Q: What does rev-vdW-DF2 give for the N-terminated (10-11) surface of ε-phase TaN with a layer of adsorbed Br atoms (1.12 nm² cell) (remark: not checked against measurements; the surface itself rearranges)?
A: The mean formation energy per adsorbate (8.9 per nm², against Br2(g)) is -1.92 eV and the mean formation energy per adsorbate (10.7 per nm², against Br2(g)) is -1.53 eV.

Q: What does RPBE//rev-vdW-DF2 give for CN(ads) on Ni(111) (0.85 nm² cell) (remark: not checked against measurements; the surface itself rearranges)?
A: The mean formation energy per adsorbate (5.9 per nm², against CH4(g), NH3(g) and H2(g)) is 2.93 eV and the mean formation energy per adsorbate (7.1 per nm², against CH4(g), NH3(g) and H2(g)) is 3.01 eV.